DFT results

According to transition-state theory on r2SCAN+rVV10, the reaction MoCl4* + H2 → MoHCl3* + HCl on amorphous TiO2 with an OH density of 4.1 per nm², holding the product of O-H* + MoCl5 → O-MoCl4* + HCl (at a gas pressure of 10 Pa, in a 1.46 nm² simulation cell) (remark: not checked against measurements; one patch of a glass that a learned potential made) has a log10 of the rate constant of desorption of the gaseous product in s⁻¹ (250 °C) of 10.5 and a log10 of the reaction probability per collision (250 °C) of -14.6.

At the transition-state theory on optB88-vdW//r2SCAN+rVV10 level, the reaction Ru(tmm)(CO)3 → Ru(tmm)(CO)2* + CO (Ru(tmm)(CO)3 = tricarbonyl(trimethylenemethane)ruthenium) on amorphous SiO2 surface with 4.1 F atoms per nm² (at a gas pressure of 10 Pa, in a 1.45 nm² simulation cell) (remark: not checked against measurements; one patch of a glass that a learned potential made; the slab has a lower form) shows a log10 of the rate constant of desorption of the gaseous product in s⁻¹ (250 °C) of 13.0.

At the transition-state theory on optB88-vdW//r2SCAN+rVV10 level, the reaction OH* + BuSH → SBu* + H2O (BuSH = butanethiol) on TiN(111) surface with a full O monolayer at bulk-continuation N sites, one in three O present as O-H (at a gas pressure of 10 Pa, in a 0.93 nm² simulation cell) (remark: not checked against measurements) shows a log10 of the rate constant of desorption of the gaseous product in s⁻¹ (250 °C) of 12.7.

According to transition-state theory on optB88-vdW//r2SCAN+rVV10, the reaction Ru(tmm)(CO)3 → Ru(tmm)(CO)2* + CO (Ru(tmm)(CO)3 = tricarbonyl(trimethylenemethane)ruthenium) at a full inhibitor layer of trichloro(propyl)silane (bound by Si(nPr)Cl3 + H* → SiC3H7Cl2* + HCl; 2.6 per nm²) on amorphous Si3N4 with surface densities of 4.3 NH2 and 4.3 NH per nm² (at a gas pressure of 10 Pa, in a 1.16 nm² simulation cell) (remark: not checked against measurements; its edge-sharing tetrahedra may be unusually reactive; one patch of a glass that a learned potential made; the slab has a lower form; with estimated vibrations) has a log10 of the rate constant of desorption of the gaseous product in s⁻¹ (250 °C) of 12.9.

According to transition-state theory on r2SCAN+rVV10, the reaction [C6H5N]H* + ZnEt2 → [C6H5N]ZnEt* + C2H6 (ZnEt2 = diethylzinc) at a full inhibitor layer of aniline (bound by aniline → C6H6N* + ½ H2; 2.6 per nm²) on clean molybdenum (110) surface (at a gas pressure of 10 Pa, in a 1.54 nm² simulation cell) (remark: not checked against measurements; with estimated vibrations) has a log10 of the rate constant of desorption of the gaseous product in s⁻¹ (250 °C) of 10.4 and a log10 of the reaction probability per collision (250 °C) of -10.6.

At the transition-state theory on optB88-vdW//r2SCAN+rVV10 level, the reaction Cl* + SiMe3(NMe2) → NMe2* + SiMe3Cl (SiMe3(NMe2) = (dimethylamino)trimethylsilane) on monoclinic HfO2(-111) chlorinated to 2.3 Cl/nm² at terminal sites and 6.9 Cl/nm² at bridging sites (at a gas pressure of 10 Pa, in a 1.31 nm² simulation cell) (remark: not checked against measurements; includes the strain of a crowded layer) shows a log10 of the rate constant of desorption of the gaseous product in s⁻¹ (250 °C) of 11.9.

According to transition-state theory on optB88-vdW//r2SCAN+rVV10, the reaction Mo(MeCp)(CO)2(NO) → Mo(MeCp)(CO)(NO)* + CO (Mo(MeCp)(CO)2(NO) = dicarbonyl(methylcyclopentadienyl)(nitrosyl)molybdenum) on Si(100)-(2×1):H with one H per dimer atom (at a gas pressure of 10 Pa, in a 1.18 nm² simulation cell) (remark: not checked against measurements) has a log10 of the rate constant of desorption of the gaseous product in s⁻¹ (250 °C) of 12.9.

At the transition-state theory on r2SCAN+rVV10 level, the reaction MoOCl3* + H2 → MoHOCl2* + HCl on amorphous Al2O3 with an OH density of 7.2 per nm², holding the product of O-H* + MoOCl4 → O-MoOCl3* + HCl (at a gas pressure of 10 Pa, in a 1.11 nm² simulation cell) (remark: not checked against measurements; one patch of a glass that a learned potential made; the slab has a lower form) shows a log10 of the rate constant of desorption of the gaseous product in s⁻¹ (250 °C) of 12.2 and a log10 of the reaction probability per collision (250 °C) of -12.2.

According to transition-state theory on optB88-vdW//r2SCAN+rVV10, the reaction [C2H5O]* + Mo(NtBu)2(NMe2)2 → NMe2* + [C2H5O]Mo(NtBu)2(NMe2) (Mo(NtBu)2(NMe2)2 = bis(tert-butylimido)bis(dimethylamido)molybdenum) at a full inhibitor layer of ethanol (bound by EtOH → C2H5O* + ½ H2; 6.7 per nm²) on clean tungsten (110) surface (at a gas pressure of 10 Pa, in a 1.48 nm² simulation cell) (remark: not checked against measurements; the separated products may be too high; with estimated vibrations) has a log10 of the rate constant of desorption of the gaseous product in s⁻¹ (250 °C) of 12.6.

At the transition-state theory on ωB97M-V//r2SCAN+rVV10 level, the reaction Si-H* + BuSH → Si-SBu* + H2 (BuSH = butanethiol) on H-terminated Si0.5Ge0.5(100)-(2×1) (one H per dimer atom) (at a gas pressure of 10 Pa, in a 1.22 nm² simulation cell) (remark: not checked against measurements; one random arrangement of the alloy) shows a log10 of the rate constant of desorption of the gaseous product in s⁻¹ (250 °C) of 12.3.